crystal; case; method; remark; Y 3d BE shift referenced to the same crystallographic site in the pristine host [eV]; Y 3d BE shift referenced to the mean over Y sites in the pristine host [eV]; Y 3d initial-state CLS vs. the equivalent site in defect-free bulk [eV]; final-state contribution to the Y 3d core-level shift relative to the same site in the perfect crystal [eV]
bixbyite Y2O3; defect pair of interstitial O and an Al dopant on an Y site, charge -2, on the Y site with 6 O at 2.25 to 2.33 Å, atom: Y with 7 O at 2.22 to 2.52 Å, 2.2 Å from the defect; r²SCAN ΔSCF; such values missed their lab check, which had only other elements; -0.48; -0.50; -0.47; -0.01